{"compound": "a-Al2O3 slab with 7.2 surface OH per nm²", "system": "reaction acetone → acetone* (bound by its C and its O, with one of the surface's OH pulled off it and onto the C in the product's settled form), cell footprint 1.11 nm²", "method": "r2SCAN+rVV10", "remark": "one patch of a glass that a learned potential made; the slab has a lower form", "Bader charge of the reacting Al atom at the transition state [e]": 2.60, "Bader charge of the reacting C atom at the transition state [e]": 0.98}